First-principles data

h-BN, substitutional C on the N site next to substitutional C on the N site, at the measured lattice, charge -1, spin 1/2, about C2v symmetry, nucleus: N with 3 B at 1.41 to 1.45 Å, 2.58 Å from the atom with the most spin | PBEsol on HSE06 geometries | isotropic ¹⁴N hyperfine coupling a: -1.18 MHz | axial ¹⁴N hyperfine coupling b (A∥ = a + 2b): -0.23 MHz | quadrupole coupling eQVzz/h of ¹⁴N: 0.53 MHz | net spin on the atom (in its Voronoi cell): -0.003 electrons
S vacancy near the interface between amorphous HfO2 and monolayer MoS2, HfO2 on top, interface 1, 1.5 Å into the single-layer MoS2, bonded to 3 Mo | TASK (remark: one site in one model; one charge is only metastable; a nearby site is lower; a lower state of another sort isn't counted; a broken-symmetry spin state; the same calculation in HSE06 missed its lab check) | transition level above valence band of monolayer MoS2 (-1/-2): 2.01 eV
Na/Sc co-doped rocksalt ZnO with 8.33% Na and 8.33% Sc on the cation sites, no applied stress, one SQS realization with cell contents Zn40Na4Sc4O48 | LDA (remark: the same calculation in r2SCAN+rVV10 missed its lab check) | energy relative to the wurtzite phase: 73.2 meV per formula unit
CH2CHCH2* + O* → CH2CHCH* + OH* on Ir(100) | rev-vdW-DF2 | C-H distance in the transition state (breaking bond): 1.40 Å | H-O distance in the transition state (forming bond): 1.22 Å | magnitude of the transition state's imaginary frequency (rigid slab): 1481 cm-1 | net Bader charge on the adsorbate in the transition state: -0.76 e | zero-point correction to the forward barrier: -0.17 eV